Computed values

zirconium tetrafluoride in P-1, triclinic / r²SCAN / shear modulus μ: 39.5 GPa / Young's modulus (Y): 101 GPa / Poisson's ratio σ: 0.28 / D<sub>calc</sub>: 4.48 g/cm^3 / bulk modulus: 67.4 GPa / A<sub>U</sub>: 2.9 [experimental value: ZrF4 (C2/c): density = 4.5 g/cm³]
RaZnAm2S5 in I4/mcm / r²SCAN / average Bader volume of Ra: 28.6 Å3 / average Bader volume of Zn: 12.5 Å3 / average Bader volume of Am: 19.7 Å3 / average Bader volume of S: 26.1 Å3
Al<sub>2</sub>Cu<sub>4</sub>Ba<sub>3</sub> in C2/m, monoclinic / r²SCAN / barium 5p occupation number per atom: 6.0 / Ba 5p-band center vs. E<sub>F</sub> (occupied states): -14.10 eV / copper 3d occupation number per atom: 9.8 / Cu 3d-band center vs. E<sub>F</sub> (occupied states): -3.07 eV / aluminum 3p occupation number per atom: 3.1 / Al 3p-band center vs. E<sub>F</sub> (occupied states): -2.06 eV
Al<sub>2</sub>Cu<sub>4</sub>Ca in I4/mmm, tetragonal / r²SCAN / average QTAIM charge of Ca: 1.34 e / average QTAIM charge of Cu: -0.82 e / average QTAIM charge of Al: 0.97 e
BiFe<sub>2</sub>Nb<sub>2</sub>Sb in Pm, monoclinic / r²SCAN / n-type DOS effective mass: 0.55 m₀ / effective density of states at the conduction band edge at room temperature: 1e+19 cm⁻³ / energy separation between the two lowest conduction bands: 0.03 eV / hole effective mass: 1.1 m₀ / hole DOS mass m<sub>dh</sub>: 3.1 m₀ / 300 K effective density of valence-band states N<sub>V</sub>: 1.4e+20 cm⁻³
FePt3Ga in C2/c / r²SCAN / shortest Fe–Pt distance: 2.58 Å / shortest Pt–Ga distance: 2.59 Å
CuRh<sub>4</sub>Ti<sub>3</sub> in R-3m, rhombohedral / r²SCAN / theoretical band gap: 0.00 eV
Ta<sub>3</sub>ZrMg<sub>4</sub>N<sub>8</sub> in R-3m, rhombohedral / r²SCAN / magnitude of the Ta quadrupole coupling constant: 430 MHz / highest ν<sub>NQR</sub>(Ta): 85.9 MHz
CsReH<sub>5</sub>P<sub>3</sub>O<sub>12</sub> in P-1, triclinic / r²SCAN / C24: -2.7 GPa / C25: -3.4 GPa / C26: -6.3 GPa / C34: -7.7 GPa / C35: -2.3 GPa / C36: 2.1 GPa
AlZn<sub>2</sub>CuLa in Imm2, orthorhombic / r²SCAN / interband ε<sub>2</sub> at 0.5 eV: 69 / interband ε<sub>2</sub> at 0.75 eV: 57 / interband ε<sub>2</sub> at 1 eV: 35 / interband ε<sub>2</sub> at 1.25 eV: 20 / interband ε<sub>2</sub> at 1.5 eV: 14 / interband ε<sub>2</sub> at 2 eV: 16
Zn<sub>8</sub>Pt in I4/mmm, tetragonal / r²SCAN / L*: 91 / redness (a*): -1 / CIELAB b*: 4 / chroma (C*<sub>ab</sub>): 4
KCsTeO<sub>3</sub> in P-3m1, trigonal / r2SCAN shifted to the HSE06 gap / absorption threshold for vertical transitions at α = 1 μm⁻¹: 4.84 eV / theoretical absorption onset relative to the band gap: 0.16 eV / absorption threshold for vertical transitions at α = 10 μm⁻¹: 4.88 eV / α<sub>direct</sub> at λ = 589 nm: 0.00 per μm / ideal solar cell efficiency for a 0.5 μm thick absorber with direct absorption only: 0.0 %
scheelite-type barium tungstate / GW (G0W0@r2SCAN) / theoretical band gap: 7.36 eV
monoclinic double perovskite NbScSr<sub>2</sub>O<sub>6</sub> / r²SCAN / average QTAIM charge of Sr: 1.63 e / average QTAIM charge of Sc: 2.10 e / average QTAIM charge of Nb: 2.86 e / average QTAIM charge of O: -1.37 e
GaNiBa<sub>2</sub> in R3m, rhombohedral / r2SCAN+rVV10 / N(E<sub>F</sub>): 0.86 per eV per atom
La<sub>6</sub>P<sub>2</sub>Se<sub>3</sub>S in C2/m, monoclinic / r2SCAN+rVV10 / Se 4p-band center vs. E<sub>F</sub> (occupied states): -4.20 eV / sulfur 3p occupation number per atom: 4.5 / S 3p-band center vs. E<sub>F</sub> (occupied states): -4.63 eV
Mn<sub>7</sub>F<sub>16</sub> in R-3, rhombohedral / r2SCAN+U shifted to the HSE06 gap / theoretical absorption onset relative to the band gap: 0.00 eV / absorption threshold for vertical transitions at α = 10 μm⁻¹: 1.95 eV / ideal solar cell efficiency for a 0.5 μm thick absorber with direct absorption only: 24.1 %
Ag<sub>2</sub>Rb<sub>3</sub>Br<sub>7</sub> in I4/mmm, tetragonal / r2SCAN+rVV10 / average Bader volume of Rb: 29.3 Å3 / average Bader volume of Ag: 16.7 Å3 / average Bader volume of Br: 36.9 Å3
PdRhY<sub>2</sub> in Fm-3m, cubic / r²SCAN / free-carrier plasma frequency: 5.75 eV / root-mean-square Fermi velocity: 7.12 ×10⁵ m/s / interconnect figure of merit ρλ: 10.9 ×10⁻¹⁶ Ω m²
Mn<sub>3</sub>K<sub>2</sub>I<sub>8</sub> in C2/m, monoclinic / r2SCAN+U+rVV10 / formation energy: -1.07 eV/atom
IrRh<sub>4</sub>Ni<sub>3</sub> in C2/m, monoclinic / r²SCAN (remark: metallic, and in good metals electrons carry most of the heat) / B/G ratio: 2.00 / longitudinal wave speed c<sub>L</sub>: 5.77 km/s / speed of sound (transverse waves): 3.16 km/s / average sound speed v<sub>avg</sub>: 3.52 km/s / θ<sub>D</sub>: 448 K / minimum lattice thermal conductivity: 1.2 W/mK
Cd<sub>2</sub>BiAcO<sub>6</sub> in R3, rhombohedral / r2SCAN + spin-orbit coupling / r2SCAN band gap with spin-orbit coupling: 1.23 eV
Th2IrI2 in C2/m / r2SCAN+rVV10 / iodine 5p occupation number per atom: 5.2 / I 5p-band center vs. E<sub>F</sub> (occupied states): -3.81 eV
Mn<sub>2</sub>FrP<sub>6</sub>O<sub>18</sub> in C2/m, monoclinic / r2SCAN+U / mean atomic volume: 14.8 Å^3/atom
lead titanate in C2/m, monoclinic / r2SCAN+rVV10 / theoretical band gap: 2.74 eV
W<sub>2</sub>AmNaO<sub>8</sub> in I-4, tetragonal / r²SCAN / magnetization: 0.44 T
Ca2PtCuN in P4/mmm / r²SCAN / formation energy: -0.72 eV/atom
KNBr in C2/m, monoclinic / r2SCAN+rVV10 / n-type DOS effective mass: 6.4 m₀ / effective density of states at the conduction band edge at room temperature: 4e+20 cm⁻³ / energy separation between the two lowest conduction bands: 0.13 eV / hole effective mass: 2.6 m₀ / hole DOS mass m<sub>dh</sub>: 2.8 m₀ / 300 K effective density of valence-band states N<sub>V</sub>: 1.1e+20 cm⁻³
TiRhAu2 in P4/nmm / r²SCAN / titanium 3d occupation number per atom: 2.8 / Ti 3d-band center vs. E<sub>F</sub> (occupied states): -2.36 eV / rhodium 4d occupation number per atom: 8.3 / Rh 4d-band center vs. E<sub>F</sub> (occupied states): -2.79 eV / gold 5d occupation number per atom: 9.6 / Au 5d-band center vs. E<sub>F</sub> (occupied states): -4.93 eV
Nb<sub>2</sub>TaZr in Fm-3m, cubic / r²SCAN / interband ε<sub>2</sub> at 3 eV: 17 / interband ε<sub>2</sub> at 5 eV: 16
InPdY in Pnma, orthorhombic / r²SCAN / real part of the dielectric constant at a wavelength of 633 nm: -3.2 / Im(ε) at 633 nm: 19
UCa<sub>2</sub>Tl<sub>2</sub>Se<sub>6</sub> in C2/m, monoclinic / r2SCAN+rVV10 / average Bader volume of Tl: 31.5 Å3 / average Bader volume of Ca: 13.9 Å3 / average Bader volume of U: 18.7 Å3 / average Bader volume of Se: 36.5 Å3